Simulation summary

cubic TaHfW2 (space group Fm-3m, #225) was studied in RPA@r2SCAN, where its E_f equals 0.09 eV per atom.
Within GGA-PBEsol, Hf2MnNi3 (space group R-3m) is found to have an E_f of -0.41 eV per atom.
Within MS-B86bl, trigonal InGa2N2Sb (space group P3m1, #156) (remark: doubtful: it includes the strain energy of another functional's geometry) is found to have an E_f of 0.20 eV per atom.
Within r²SCAN, rhombohedral CaAgTeI (space group R-3m, #166) (remark: doubtful: it includes the strain energy of another functional's geometry) is found to have an E_f of -1.26 eV per atom.
Within GGA-PBEsol, monoclinic Co2PdPtMn8 (space group C2/m, #12) (remark: doubtful) is found to have an E_f of -0.05 eV per atom.
Within MACE-MPA-0 (machine-learned potential), Ba2GaNbO6 (space group Fm-3m) is found to have an E_f of -2.75 eV per atom.
monoclinic Lu4PAsSb2 (space group P2/m, #10) was studied in r²SCAN, where its E_f equals -1.45 eV per atom.
Within rev-vdW-DF2, trigonal AuGaSTe (space group P3m1, #156) is found to have an E_f of -0.09 eV per atom.
Within BLYP, tetragonal Mo2FePt9 (space group P4/mmm, #123) (remark: doubtful: it includes the strain energy of another functional's geometry) is found to have an E_f of -0.12 eV per atom.
rhombohedral Zr4C2AsO (space group R-3m, #166) was studied in r²SCAN, where its E_f equals -1.55 eV per atom.
triclinic Fe4As3PSe4 (space group P1, #1) (ordering with P1 symmetry, 40% of pairs unlike) was studied in GGA-PBEsol, where its E_f equals -0.44 eV per atom.
trigonal SrCaAu2In2 (space group P-3m1, #164) was studied in GGA-PBEsol, where its E_f equals -0.66 eV per atom.
orthorhombic CuScO2 (space group Fdd2, #43) was studied in MACE-MPA-0 (machine-learned potential), where its E_f equals -2.25 eV per atom.
Within DFT-LDA, orthorhombic KNp2Te6 (space group Immm, #71) (remark: doubtful: it includes the strain energy of another functional's geometry) is found to have an E_f of -0.48 eV per atom.
tetragonal Mg5RhAg (space group P4/mmm, #123) was studied in r2SCAN+SOC, where its E_f equals -0.20 eV per atom.
tetragonal ZrHg2Sb (space group I-4m2, #119) was studied in DFT-LDA (remark: doubtful: it includes the strain energy of another functional's geometry), where its E_f equals -0.25 eV per atom.
Within r²SCAN, orthorhombic Hf6AlGaN2 (space group Amm2, #38) is found to have an E_f of -1.13 eV per atom.
Within LAK, trigonal MgZnMo2As4 (space group P-3m1, #164) (remark: doubtful: it includes the strain energy of another functional's geometry) is found to have an E_f of -0.19 eV per atom.
Within PET-OMat-S (machine-learned potential), Mo2CuAl2Ga (space group I4/mmm) is found to have an E_f of -0.01 eV per atom.
Within PET-OMat-S (machine-learned potential), tetragonal ScCu4Sb2 (space group P42/mnm, #136) is found to have an E_f of -0.17 eV per atom.
Within vdW-DF2, orthorhombic Sn3Ge4Si3 (space group Imm2, #44) (remark: doubtful: it includes the strain energy of another functional's geometry) is found to have an E_f of 0.18 eV per atom.
Within RPA@r2SCAN, tetragonal AgRuNi2C (space group P4/mmm, #123) is found to have an E_f of 0.26 eV per atom.
hexagonal SrLi6Zn4 (space group P-6m2, #187) was studied in MACE-MPA-0 (machine-learned potential), where its E_f equals -0.12 eV per atom.
Within LAK, AgYF4 (space group P4/mmm) is found to have an E_f of -3.53 eV per atom.